First-principles data

* Li3V2(PO4)3 in R-3: r2SCAN+U formation enthalpy -2.60 eV atom⁻¹
* CoCaB₄ in Cmmm, No. 65: PBEsol formation enthalpy -0.40 eV atom⁻¹
* half-Heusler MgLiSb: rev-vdW-DF2 formation enthalpy -0.60 eV atom⁻¹
* PdMgSi in F-43m, No. 216: r2SCAN formation enthalpy -0.41 eV atom⁻¹
* V₂BaTl₄O₈ in I422, No. 97: r2SCAN formation enthalpy -1.94 eV atom⁻¹
* HgPd₂Ca₂ in Immm, No. 71: r2SCAN formation enthalpy -0.70 eV atom⁻¹
* SnHg₃F₆ in R-3, No. 148: r2SCAN+rVV10 formation enthalpy -1.93 eV atom⁻¹
* LaKS₂ in P6₃/mmc, No. 194: r2SCAN+rVV10 formation enthalpy -2.19 eV atom⁻¹
* LuRb₃F₆ in C2/c, No. 15: r2SCAN formation enthalpy -3.54 eV atom⁻¹
* Cd₆Au₇Ta₃ in P4/mmm, No. 123: r2SCAN+rVV10 formation enthalpy -0.18 eV atom⁻¹
* HfK₂As₆O₁₂ in P2₁/c, No. 14: r2SCAN formation enthalpy -1.79 eV atom⁻¹
* ThRu2Si2 in I4/mmm: PBEsol formation enthalpy -0.96 eV atom⁻¹